Calculated properties

hexagonal GaN, gold replacing gallium, charge state -2, free-carrier scattering neglected, defect concentration 1 × 10²⁰ cm⁻³, T = 300 K, RTA
functional: PBEsol (partly with r2SCAN force constants) + T-matrix and Boltzmann transport
remark: the same calculation in r2SCAN missed its lab check on dopants that give free carriers; the defect's scattering is probably a little low; from a small supercell, whose images affect the defect strongly; rough, as an atom is too loosely held to be harmonic
cut-off frequency below which phonon modes account for 50% of the lattice heat conduction: 3.5 THz
phonon MFP at 50% thermal conductivity accumulation: 98 nm

Ir (Fm3̄m, no. 225), step running along the [11̄2] direction on the (110) facet, vicinal model: unreconstructed (11 9 1̄), single-height steps, terrace width = 11.1 Å
functional: DFT (PBEsol)
remark: the same calculation in r2SCAN+rVV10 missed its lab check; not converged with the slab's thickness or the k-mesh
step formation energy E_step per unit cell along the step: 246 meV
step energy per unit length: 52.4 meV/Å

bare TiO₂(101) in the anatase structure, reaction N2H4 → NHNH2* + H* (dissociative adsorption), simulation cell of area 1.16 nm²
functional: r2SCAN+rVV10
outward dipole moment change of the cell, from the pre-step surface to the adsorbed products: 0.69 e Å

amorphous Ga2O3, O atom (bonded to 3 Ga; 3.07 Å from the defect) at an O vacancy (charge 0; the missing O was bonded to 3 Ga; nearest metals Ga at 1.5 Å, Ga at 1.6 Å, Ga at 2.1 Å, Ga at 3.2 Å and Ga at 3.4 Å)
functional: r2SCAN meta-GGA
remark: such values missed their lab check; a learned potential made the glass
nuclear quadrupole coupling constant C_Q of ¹⁷O: 5.23 MHz
asymmetry parameter of the nuclear quadrupole interaction: 0.10